First-principles data

Formula, Symmetry, Theory, Remark, Formation energy [eV per atom]
Y4Te3Se5, Fmm2, r²SCAN+SOC, -, -1.60
La2Br4ICl, Amm2, DFT (LDA), doubtful: it relaxed to a cell whose proportions differ from the given one's by over 8%, -2.37
MgZrNi4, F-43m, PET-OMat-S (machine-learned potential), -, -0.42
YIn2GaN4, P3m1, rev-vdW-DF2, doubtful: it includes the strain energy of another functional's geometry, -0.50